Calculated properties

Task: estimate the PBE+D3(BJ) result for a free-standing 2D crystal of Pt₃SSe₅ (Cm) (2 layers).
Answer: mean nearest-neighbour distance 2.479 Å, z_max − z_min of the atomic positions 7.713 Å and mean layer spacing 4.971 Å